Simulation summary

gas-phase dissociation SnMeI3 → SnI3 + CH3 by ωB97M-V//ωB97X-D3(BJ) (remark: not checked against measurements) -> bond dissociation energy at 0 K 2.65 eV
clean (100)-oriented TiN surface, reaction BuSH → SBu* + H* (by S-H scission, on the surface's metal atoms; BuSH = butanethiol), 1.16 nm² cell by r2SCAN+rVV10 (remark: not checked against measurements) -> ΔE_rxn (separated reactants → adsorbed products) -1.40 eV
(Zn, Ti)-codoped w-GaN with Zn on 8.33% and Ti on 8.33% of cation sites, (0001) film at 0% biaxial strain, one quasi-random Ga40Zn4Ti4N48 cell, single domain by r2SCAN+rVV10 (remark: not checked against measurements) -> 33 component of the piezoelectric stress tensor e 0.90 C/m², 31 component of the piezoelectric stress tensor e -0.43 C/m², 15 component of the piezoelectric stress tensor e -0.26 C/m², piezoelectric stress constant e31,f of a clamped thin film -0.70 C/m²
vapor-phase conversion of SiHCl3 and SiH3N(CH3)2 into SiHCl2N(CH3)2 and SiH3Cl by exchange of ligands by ωB97X-D3(BJ) -> molar activation entropy from infinitely separated reactants along the singlet reaction path at 1 bar and 298 K -198.4 J/(mol K), zero-point energy correction to the activation enthalpy from separated reactants (singlet pathway) 10.1 kJ/mol